The (001) surface of BaAs2P (C2/m) (4.5 Å film) was studied in DFT (r2SCAN), where its computed smallest direct gap equals 0.436 eV.

Within DFT (LDA), Cs₂GeF₂Cl₄(100) surface (I4/mmm) (7.0 Å thick) (remark: doubtful: it includes the strain energy of another functional's geometry) is found to have a surface energy of 0.13 J/m².

Within MACE-MPA-0 (machine-learned potential), titanium cobalt silicide (TiCoSi) (C2/m) is found to have a volume of 14.3 Å³ per atom.

the Au-Cu compound AuCu₅ (P-62m) was studied in EAM (force field), where its volume equals 12.8 Å³ per atom.